DFT results

RbAuSe (Cmcm), Pb dopant on an Au site, 1 in 8 by PBEsol -> net spin moment of the cell 1 μB, largest spin moment on one atom 0.195 μB
Ba2WO5 (Pnma), Au substituting for W, 1 in 4 by r2SCAN -> net spin moment of the cell 1 μB, largest spin moment on one atom 0.190 μB
Sr3Sc4O9 (R3), K dopant on a Sr site (site 3 of 3), 1 in 6 by TM -> net spin moment of the cell 0.998 μB, largest spin moment on one atom 0.194 μB
Ba2LaRuO6 (P-1), Co dopant on a Ru site, 1 in 4 by r2SCAN (remark: not the ground state) -> net spin moment of the cell 11 μB, largest spin moment on one atom 1.806 μB
MgHN (Ama2), C dopant on a N site, 1 in 16 by rMGGAC -> net spin moment of the cell 1 μB, largest spin moment on one atom 0.375 μB
Zn3Ga2Se6 (R3), neutral Ga vacancy (site 1 of 2), 44-atom cell by TASK (remark: doubtful: the moment doesn't fit the electron count, so bands are partly filled on this k-mesh) -> net spin moment of the cell 2.75 μB, largest spin moment on one atom 0.269 μB
Sr2HfPtO6 (C2/m), In dopant on a Hf site, 1 in 4 by SCAN+rVV10 (remark: doubtful) -> net spin moment of the cell 0.924 μB
FePO4 (iron phosphate) (P-1), neutral Fe vacancy, 36-atom cell by PBEsol (remark: doubtful: the cell isn't fully relaxed) -> net spin moment of the cell 6 μB, largest spin moment on one atom 3.747 μB
Bi2OS2 (Cmme), Sb substituting for S (4-fold site), 1 in 12 by r2SCAN+D3(BJ) (remark: doubtful) -> net spin moment of the cell 0.173 μB, largest spin moment on one atom 0.059 μB
TiMnO4 (Cccm), neutral Ti vacancy, 36-atom cell by HISS (remark: doubtful) -> net spin moment of the cell 14 μB, largest spin moment on one atom 2.777 μB
Cu3In2GaSe6 (C2), Mn dopant on a Cu site (site 2 of 4), 1 in 6 by PBEsol (remark: doubtful: the moment doesn't fit the electron count, so bands are partly filled on this k-mesh) -> net spin moment of the cell 4.182 μB, largest spin moment on one atom 3.758 μB
Ti3Pt2Zn (Pmma), vanadium dopant on a Ti site (next to 4 Pt, 4 Ti and 4 Zn), 1 in 12 by HISS (remark: doubtful) -> net spin moment of the cell 10.58 μB